Simulation summary

orthorhombic InN3Sc2 in Immm, -3.6% uniaxial strain along [100], other dimensions held; GGA-PBE (remark: without LO-TO splitting); highest phonon wavenumber at q = 0 (without LO–TO splitting): 570 1/cm
hexagonal CGe3 in P6_3mc, +0.75% biaxial strain in the (0001) plane; MACE-MPA-0 (machine-learned potential); cell volume per atom: 17.1 Å³ per atom